Computed values

Formula, Space group, Theory, Remark, Result
SnS2O6F2, P21/c, r2SCAN+rVV10 shifted to the HSE06 gap, -, "direct absorption edge (α = 1 μm⁻¹) 5.81 eV; calculated onset energy in excess of the band gap Eg 0.19 eV; direct absorption edge (α = 10 μm⁻¹) 5.98 eV; linear absorption coefficient (direct transitions, 589 nm) 0.00 per μm; photovoltaic efficiency limit of a 0.5 μm film from direct optical transitions 0.0 %"
Hf₂PdPt, Pmn2₁, r2SCAN meta-GGA, -, ħω_p 3.01 eV; Fermi velocity vF (rms) 3.31 ×10⁵ m/s; electrical resistivity times electron MFP 19.3 ×10⁻¹⁶ Ω m²; lowest free-carrier plasma energy 2.96 eV; largest principal plasma frequency 3.05 eV; ρ × λ (best axis) 18.8 ×10⁻¹⁶ Ω m²
BaAg2CrSe4, I222, HSE06 hybrid DFT, -, calculated energy band gap 0.0 eV
C8H16B2CaN4, Ccce, r2SCAN+rVV10, -, minimum C–H interatomic distance 1.08 Å; minimum B–H interatomic distance 1.22 Å; minimum C–N interatomic distance 1.34 Å; minimum Ca–H interatomic distance 2.30 Å
AuBa₂O₆Sc, Fm3̄m, r2SCAN meta-GGA, -, volume 14 Å3/atom
Al₁₂PdZn₃, P4/mmm, r2SCAN meta-GGA, -, reflectivity for light of wavelength 450 nm 84 %; reflectivity for light of wavelength 550 nm 83 %; reflectivity for light of wavelength 633 nm 79 %; reflectivity for light of wavelength 650 nm 79 %
Cu₂Ni₆V, P6̄2m, r2SCAN meta-GGA, -, reflectivity for light of wavelength 450 nm 64 %; reflectivity for light of wavelength 550 nm 65 %; reflectivity for light of wavelength 633 nm 64 %; reflectivity for light of wavelength 650 nm 65 %
Li5Hg4Pb, P4/mmm, r2SCAN meta-GGA, -, average Bader charge of Li 0.87 e; average Bader charge of Hg -0.89 e; average Bader charge of Pb -0.77 e
Hf4SiC2P, P-6m2, r2SCAN meta-GGA, "metallic, and in good metals electrons carry most of the heat", Wiedemann–Franz electronic thermal conductivity at 300 K 20 W m-1 K-1; ratio of bulk modulus to shear modulus 1.42; vl 5.67 km/s; shear wave velocity 3.41 km/s; average speed of sound 3.77 km/s; Debye characteristic temperature 452 K; minimum lattice thermal conductivity 1.1 W m-1 K-1
HfZrTiNi2Pd2As4, Pm, r2SCAN meta-GGA, -, hafnium electric field gradient (Vzz) 12.5 ×10²¹ V/m²; electric field gradient asymmetry η at the hafnium nucleus 0.60; absolute value of eQV_zz/h at the hafnium nucleus 1015 MHz; highest nuclear quadrupole resonance frequency of hafnium 209 MHz; zirconium electric field gradient (Vzz) -2.61 ×10²¹ V/m²; electric field gradient asymmetry η at the zirconium nucleus 0.61
Ge₃Pd₄Si, Pm, r2SCAN meta-GGA, -, volume 16 Å3/atom
NbS₂Sn, P6̄m2, r2SCAN meta-GGA, -, N(EF) 0.25 per eV per atom
Mg₂NiZn₃, R3̄m, r2SCAN meta-GGA, -, interband ε2 at 3 eV 16; interband ε2 at 5 eV 4.3
Co₄Cu₃O₁₂, Im3̄, r2SCAN+U, -, interband ε2 at 3 eV 10; interband ε2 at 5 eV 6.3
AlGa₂Y₅, I4/mcm, r2SCAN meta-GGA, -, magnetisation μ0M 0.047 T; spin polarization at the Fermi level 5 %
AsBr₄Tl, C2/c, HSE06 hybrid DFT, -, calculated energy band gap 2.8 eV